First-principles data

ScClIBr (space group C2) by r²SCAN+rVV10 => energy of mixing ΔE_mix (reference states: ScClI2 and ScClBr2, both in space group C2/m) 4.419 meV/atom